{"compound": "BaPd₂Ge", "space_group": "P6₃/mmc, #194", "system": "(112̄0) face, film thickness 8.8 Å", "method": "hybrid DFT (HSE06)", "remark": "doubtful: it includes the strain energy of another functional's geometry", "specific surface energy [J m⁻²]": 0.9}
{"compound": "InAl₄P₂As₃", "space_group": "Imm2, #44", "system": "(100) face, film thickness 4.0 Å", "method": "PBEsol+D3(BJ)", "remark": "doubtful: it includes the strain energy of another functional's geometry", "specific surface energy [J m⁻²]": 0.9}
{"compound": "BaMgO₂", "space_group": "P4/nmm, #129", "system": "(100) face, film thickness 7.8 Å", "method": "PBEsol+D3", "remark": "doubtful: it includes the strain energy of another functional's geometry", "specific surface energy [J m⁻²]": 1.1}
{"compound": "PdNiSn4", "space_group": "P21/c", "system": "(010) surface, 10.4 Å film", "method": "DFT (LDA)", "remark": "doubtful: it includes the strain energy of another functional's geometry", "specific surface energy [J m⁻²]": 0.8}